| crystal | space group | system | method | remark | highest zone-center phonon [cm-1] |
|---|---|---|---|---|---|
| Pb2NbSnO6 | I4/m | - | MACE-MPA-0 (machine-learned potential) | without LO-TO splitting | 477 |
| CuAu$_{3}$ | Pm$\bar{3}$m, #221 | - | PET-OMAD-S (machine-learned potential) | without LO-TO splitting | 163 |
| Cd4SSeTe2 | Pm | -1.5% biaxial strain in the (001) plane | PBEsol | without LO-TO splitting | 264 |
| Al$_{2}$NiCo$_{3}$ | Amm2, #38 | - | SevenNet-l3i5 (machine-learned potential) | without LO-TO splitting | 367 |